According to r²SCAN+rVV10, the etch step (*N)SiF3 + HF(g) + MeOH(g) → *NH + CH3OH(g) + SiF4(g) (HF breaking the last Si-N back bond, with MeOH as the proton's relay; once the site has reacted with 2 HF; the site also has a dative bond) on β-Si3N4(0001) with 6.0 NH2 and 6.0 NH per nm² (1.50 nm² cell) (remark: not checked against measurements; the reference surface relaxed to a lower form) has a co-adsorption energy of the two reactant molecules (negative if bound) of -1.37 eV and a ΔE_rxn with reactants and products at infinite separation of -0.56 eV.